| crystal | case | method | remark | removal energy (at the easiest site found, with any ligands taken from the surface) [eV] |
|---|---|---|---|---|
| silicon (100)-(2×1) whose dimers each hold one OH and one hydrogen, all OH on the same side of the row, after 1.7 OH per nm² are replaced by chlorine | removal of one surface atom as SiCl(g), 1.18 nm² cell | HSE06//r2SCAN+rVV10 | not checked against measurements; an upper bound | 6.09 |
| initially bare Cu(110), after adsorbing 1.4 I per nm² | removal of one surface atom as Cu(g), 0.72 nm² cell | r2SCAN+rVV10 | not checked against measurements; an upper bound | 4.41 |
| platinum (111) surface, bare before adsorption, with 7.5 × 10¹⁴ Br atoms/cm² adsorbed | removal of one surface atom as PtBr2(g), 0.80 nm² cell | r2SCAN+rVV10 | not checked against measurements; a rebuilt layer, which a real surface needn't reach; an upper bound | 3.66 |
| GaN(0001) with every outermost Ga singly capped (OH:H2O = 3:1), after adsorptive uptake of 5.7 HF nm⁻² | removal of one surface atom as NH3(g), 1.05 nm² cell | r2SCAN+rVV10 | not checked against measurements; a rebuilt layer, which a real surface needn't reach; an upper bound; the polar slab has an unscreened field; the starting surface has a lower form | 2.33 |
| initially bare amorphous Al2O3, after adsorbing 9.9 HCl per nm² | removal of one surface atom as AlCl3(g), 1.11 nm² cell | r2SCAN+rVV10 | not checked against measurements; a rebuilt layer, which a real surface needn't reach; an upper bound; one patch of a glass that a learned potential made | 2.10 |
| Si0.5Ge0.5(100) (2×1) reconstruction with one H on each atom of the dimers | removal of one surface atom as SiH(g), 1.23 nm² cell | HSE06//r2SCAN+rVV10 | not checked against measurements; an upper bound; one random arrangement of the alloy | 6.20 |
| initially bare InP(110), after adsorbing 4.1 H per nm² | removal of one surface atom as InH(g), 1.47 nm² cell | RPBE//r2SCAN+rVV10 | not checked against measurements; an upper bound | 2.85 |
| AlN(10-10), with one OH on each top Al and one H on each top N, after adsorbing 2.2 HCl per nm² | removal of one surface atom as NH3(g), 0.93 nm² cell | r2SCAN+rVV10 | not checked against measurements; a rebuilt layer, which a real surface needn't reach; an upper bound; the starting surface has a lower form | 2.28 |
| initially bare rutile TiO2(110), after adsorbing 2.6 HCl per nm² | removal of one surface atom as H2O(g), 1.15 nm² cell | RPBE//r2SCAN+rVV10 | not checked against measurements; an upper bound; sensitive to the slab's thickness | 1.08 |
| initially bare monoclinic ZrO2(-111), after adsorbing 6.8 HBr per nm² | removal of one surface atom as H2O(g), 1.33 nm² cell | r2SCAN+rVV10 | not checked against measurements; a rebuilt layer, which a real surface needn't reach; an upper bound | 1.11 |
| initially clean a-InGaZnO4 after O → 2 F exchange at 7.7 O sites per nm² | removal of one surface atom as ZnF2(g), 1.16 nm² cell | HSE06//r2SCAN+rVV10 | not checked against measurements; a rebuilt layer, which a real surface needn't reach; an upper bound; one patch of a glass that a learned potential made | 2.95 |
| rearranged form of bare monoclinic HfO2(001), after adsorbing 8.5 HCl per nm² | removal of one surface atom as HfCl4(g), 1.05 nm² cell | HSE06//r2SCAN+rVV10 | not checked against measurements; a rebuilt layer, which a real surface needn't reach; an upper bound | 1.51 |